Simulation summary

crystal & symmetry & method & formation enthalpy [eV atom⁻¹] \\
\hline
Ca$_2$Y$_2$HfCO$_2$N$_2$ & R3m & r2SCAN & -2.2 \\
TiFeOs2Al2 & P-3m1 & r2SCAN & -0.5 \\